Task: estimate the HSE06 on r2SCAN geometries result for an In atom (neighbours O at 2.08, 2.09, 2.14, 2.25, 2.30 and 2.47 Å; nearest metal Zn at 3.19 Å; 5.2 Å from the defect) at an O vacancy (charge +1; the missing O was bonded to 2 In, 1 Ga and 1 Zn; nearest metals Ga at 1.7 Å, In at 2.4 Å, Zn at 2.6 Å, In at 2.8 Å and Zn at 3.2 Å) in amorphous InGaZnO4 (remark: a learned potential made the glass; this form is never the stable one in HSE06).
Answer: spin-up minus spin-down s-electron count in the atomic PAW sphere 0.002 electrons, p-orbital spin population in the atom's PAW sphere 0.001 electrons and d contribution to the atomic spin moment inside the PAW sphere 0.000 electrons